Computed values

With r²SCAN, we obtain for a neutral S antisite on the Se site (next to 1 Pt and 2 Sn) in a sheet of PtSnS2Se2 (36-site supercell, all Δμ = 0 relative to the elemental phases) a formation energy of -0.19 eV. Calculations on a neutral As vacancy (site 3 of 3) in Ca2Cu3NiAs4 (P-4m2) (30-atom cell, from the pure elements) with r2SCAN+SOC (remark: doubtful: it includes the strain energy of another functional's geometry) yield a formation energy of 3.30 eV.